Zr₄PdSi₄ (C2/m) was studied in HSE06, where its average DOS within approximately ±0.2 eV of the Fermi level equals 0.425 states/eV per atom. Within rev-vdW-DF2, Hf2Sn2C3O (R-3m) (at 15 GPa) is found to have an average DOS within approximately ±0.2 eV of the Fermi level of 0.315 states/eV per atom. Sc₃Pd₂GaSn₃ (P-6) (at the lattice parameters of Sc₃Pd₂Al₃Ga) was studied in r2SCAN+SOC, where its average DOS within approximately ±0.2 eV of the Fermi level equals 0.318 states/eV per atom. MnInAl₂ (I4/mmm) was studied in LDA, where its average DOS within approximately ±0.2 eV of the Fermi level equals 0.501 states/eV per atom, its average Fermi velocity equals 2.926 10⁵ m/s, its spin polarisation of the electronic states near the Fermi level equals 2.62 %, its shear modulus (VRH average) equals 46.34 GPa, its Hill-averaged Young's modulus equals 122.2 GPa and its c11 equals 170.4 GPa. La₂O₂Cl₅ (Cmmm) was studied in TASK, where its average DOS within approximately ±0.2 eV of the Fermi level equals 0.239 states/eV per atom. Within HSE06, CaLaGaSi (Amm2) is found to have an average DOS within approximately ±0.2 eV of the Fermi level of 0.308 states/eV per atom, an average Fermi velocity of 3.991 10⁵ m/s, a shear modulus (VRH average) of 38.92 GPa, a Hill-averaged Young's modulus of 94.85 GPa, a polycrystalline Poisson's ratio ν (Hill average) of 0.218 and a longitudinal sound speed in the polycrystalline material of 4.953 km s⁻¹. Within LDA, TiZrTaSe₆ (P3m1) ((0001)-plane biaxial strain: +3%) is found to have an average DOS within approximately ±0.2 eV of the Fermi level of 0.474 states/eV per atom. Fe₂In₃ (P-3m1) ((0001)-plane biaxial strain: +2%) was studied in PBEsol, where its average DOS within approximately ±0.2 eV of the Fermi level equals 0.479 states/eV per atom, its spin polarisation of the electronic states near the Fermi level equals -43.46 %, its maximum local spin moment equals 2.331 Bohr magnetons, its strain energy E_s equals 8.776 meV/atom and its avg. in-plane stress (+ = tension) equals 4.007 GPa. CsHfSb (P4/nmm) was studied in LDA, where its average DOS within approximately ±0.2 eV of the Fermi level equals 1.081 states/eV per atom. Within vdW-DF-C09, BaRh₃Zn₂ (P6/mmm) ((0001)-plane biaxial strain: -2.4%) (remark: doubtful: the average over energy may be far from the value at the Fermi level itself, and can even change the other way) is found to have an average DOS within approximately ±0.2 eV of the Fermi level of 1.154 states/eV per atom. TiInCl₆ (R-3) was studied in LDA, where its average DOS within approximately ±0.2 eV of the Fermi level equals 0.327 states/eV per atom, its shear modulus (VRH average) equals 23.65 GPa, its Hill-averaged Young's modulus equals 59.30 GPa, its c11 equals 67.55 GPa, its c12 equals 19.63 GPa and its c13 equals 28.93 GPa. Within PBEsol+SOC, MgCuZn₂O₄ (I-42m) is found to have an average DOS within approximately ±0.2 eV of the Fermi level of 0.634 states/eV per atom, a maximum local spin moment of 0.554 Bohr magnetons and a magnitude of the largest atomic orbital magnetic moment of 0.156 Bohr magnetons.